Calculated properties

Formula & Symmetry & System & Method & Remark & Result \\
\hline
AgIn5Te8 & P-42m & substitutional Sb on the Te site (next to 1 Ag and 2 In), substituted fraction x = 1/16 & GGA-PBEsol & - & substitution energy 0.93 eV \\
Al16Pt7Ti6 & Fm-3m & substitutional Pb on the Al site (13-fold site), substituted fraction x = 1/16 & GGA-PBEsol & - & DOS near EF (about ±0.4 eV) 0.365 states/eV per atom \\
IORb3 & Pm-3m & - & r²SCAN & - & lattice constant a 5.576 angstrom \\
Ga8Ge & C2/m & Sn substituting for Ga (next to 8 Ga and 1 Ge), 1 in 24 & HSE & doubtful & substitution energy 0.30 eV \\
HfS & I4_1md & (1 1 0) slab, 11.9 Å thick layer & r²SCAN & - & ionisation energy 2.84 eV \\
Br4Cl2Rb2Te & I4/m & substitutional Al on the Te site, substituted fraction x = 1/4 & HSE & - & computed maximum bandgap in the neighbourhood of the Fermi energy 2.854 eV; computed gap between the highest occupied and lowest unoccupied levels 0.000 eV \\
CdHgSSe & Cm & neutral Cd-on-Hg antisite defect (next to 3 S and 1 Se), supercell size: 32 atoms, reference: pure elements & HSE & - & ΔEf -1.03 eV \\
CdTe2Zn & C2 & substitutional In on the Cd site (site 2 of 3), substituted fraction x = 1/9 & r²SCAN & doubtful & substitution energy 1.15 eV \\